First-principles data

Within DLPNO-CCSD(T)/CBS//B3LYP-D4 plus ωB97M-V/SMD solvation, the aqueous cleavage of the Si-Br bond of Si(SiH3)3-Br (a cluster model of silicon after a halogen's etch) by HF (no further explicit waters, etchant at 1 mol/L, direct path with no adduct) (remark: this method missed its lab check) is found to have a complexation free energy at 25 °C (reactant complex minus separated reactants) of 25.4 kJ mol⁻¹, a ΔG_TS vs. isolated reactants (Si–F formation + Si–Br scission + H transfer, T = 25 °C) of 164.4 kJ mol⁻¹ and a ΔG(separated reactants → product complex) at 25 °C of 20.1 kJ mol⁻¹.
A surface O atom (bonded to 5 Al; 2.2 Å below the adsorbate-free surface's top heavy atom; one of 3 alike) beside intact adsorbed hexafluorobutadiene on clean α-Al2O3(0001) (adsorbed at a surface density of 0.73 × 10¹⁴ per cm²) was studied in r²SCAN+rVV10, where its shortest O–Al bond length equals 1.86 Å and its longest O–Al bond length equals 2.19 Å.
Within one-shot HSE06 on r²SCAN+rVV10 orbitals and geometries, a free-standing (001) film of 6 cation layers cut from antipolar orthorhombic (Pbca) HfO2 (indexed on a 10.0 × 5.2 × 5.0 Å cell, with 5 H2O taken up on each face per 52 Å² cell) (remark: this method missed its lab check; some molecules are loosely bound and turn easily; sensitive to the arrangement of H; the k-mesh can miss a band edge) is found to have an average bulk-referenced IP of the two surfaces of 7.09 eV.
Within RPBE//rev-vdW-DF2, the reaction Al(CH3CH(CH2)CH3)3(g) + Ru(EtCp)2(g) → RuAl(s) + 2 cyclo[C(CHCH3)CHCHCHCH](g) + 3/2 CH3CH(CH3)CH3(g) + 3/2 CH3C(CH2)CH3(g) + H2(g) (remark: this method missed its lab check, putting depositions too far uphill) is found to have a ΔE_rxn (electronic) of 0.22 eV, a reaction Gibbs energy at 200 °C with all gaseous species at partial pressures of 1 bar of -3.21 eV, a reaction Gibbs energy at 300 °C with all gaseous species at partial pressures of 1 bar of -3.84 eV and a reaction Gibbs energy at 400 °C with all gaseous species at partial pressures of 1 bar of -4.47 eV.